[r2SCAN+rVV10] vacant O site near the boundary between non-crystalline ZrO2 and non-crystalline Al2O3, 0.6 Å into the amorphous ZrO2 from interface 1, total charge 0, reaction: the O vacancy + H2 → 2 H on its cations (remark: one path at one site in one model; the H2 is bound to the site; an end point may not be fully relaxed; not checked against measurements): energy of the reaction-path end point relative to the neutral site and H2 at infinite separation = -0.74 eV